## CdO (Fm-3m), -0.8% biaxial strain in the (001) plane
r2SCAN+D4 results
density of states within about 0.2 eV of the Fermi energy: 0.040 states/eV per atom

## Ga₂SeS (No. 10), uniaxial strain ε = -1% along [010]
PBEsol results
remark: doubtful
electron effective mass m*: 0.36 mₑ

## MgHgZnSe₃ (No. 44)
PBEsol results
hole effective mass mh* harmonically averaged over directions: 0.197 mₑ

## NbSiC₂ (No. 156)
TPSS results
density of states within about 0.4 eV of the Fermi energy: 0.336 states/eV per atom

## Cu₇Au₂ (No. 162)
HSE12s results
density of states within about 0.2 eV of the Fermi energy: 0.195 states/eV per atom

## Li₂Ga₂S₃Te (No. 5)
r²SCAN results
heat of formation: -1.07 eV/atom

## Sc₂O₃ (No. 12), +3.6% shear deformation between [001] and [010]
DD-PBE0 results
calculated bandgap energy: 5.88 eV
experiment: unstrained Sc2O3 (cubic, Ia-3): band gap = 6.0 eV

## Fe₂In₃ (No. 164), +1% (0001) biaxial strain
PBEsol+DMFT results
largest paramagnetic-state d-shell local moment at long times: 1.810 μB
largest equal-time local magnetic moment of any d shell: 2.296 μB
quasiparticle mass enhancement 1/Z: 4.780

## Ca3Al2O6 (I4/mmm)
PBEsol results
elastic stiffness constant C13: 64.25 GPa
elastic stiffness constant C33: 266.9 GPa
elastic stiffness constant C44: 74.74 GPa
νH: 0.278

## Ba₂LaCoO₆ (No. 225), +1% (001) biaxial strain
vdW-DF2 results
net magnetization: 0.20 μB per atom

## Pd2SbTe3 (P-3m1)
PET-OMat-S (machine-learned potential) results
bulk elastic modulus: 53 GPa

## Lu₂Al₃P₃S₃ (No. 25)
AM05 results
electron effective mass m*: 0.41 mₑ

## SrTaF₇ (No. 11)
r2SCAN0 results
calculated bandgap energy: 8.90 eV

## Ir₂PtNi (No. 25)
MS-PBEl results
density of states within about 0.2 eV of the Fermi energy: 1.105 states/eV per atom
mean Fermi speed: 3.316 10⁵ m/s

## GdMn₂Si₂ (No. 139), +1.6% (001) biaxial strain
PBEsol results
εzz (z normal to the (001) plane): -1.350 %

## Au4In3Sb (I4/mmm)
BEEF-vdW results
density of states within about 0.2 eV of the Fermi energy: 0.412 states/eV per atom

## InBN2 (P3m1), on the lattice of GaBN2
evGW0@r2SCAN results
calculated minimum direct band gap: 2.897 eV

## Pb₃SnHg₂Te₆ (No. 65)
vdW-DF3-opt2 results
density of states within about 0.4 eV of the Fermi energy: 0.359 states/eV per atom

## HfTiCr₄ (No. 51), uniaxial strain ε = -4.5% along [100]
PET-OMat-S (machine-learned potential) results
volume: 13.9 A^3/atom

## ZrHfSe₂Te₂ (No. 10), +3% axial strain along [100] at fixed cross-section
rVV10 results
E_strained − E_unstrained: 2.893 meV/atom
axial stress under uniaxial loading (tensile positive): 0.991 GPa

## Rb₂PbSb₂ (No. 72)
LDA results
heat of formation: -0.27 eV/atom

## TiAu₂Zn (No. 123)
PBEsol+SOC results
net magnetization: 0.22 μB per atom

## Co₂Pt₂NiAl (No. 12)
EAM (force field) results
bulk elastic modulus: 183 GPa

## CdBe3S3Se (Pmm2)
HSE06 results
calculated minimum direct band gap: 3.654 eV